DFT results

Formula & Symmetry & Functional & Remark & ΔE_mix vs. Pnma NbCo and Pnma NbIr [meV/atom] \\
\hline
monoclinic intermetallic Nb4Co3Ir & Pm, #6 & r2SCAN & doubtful: the cell and its end members may not have kept one structure & 18.13 \\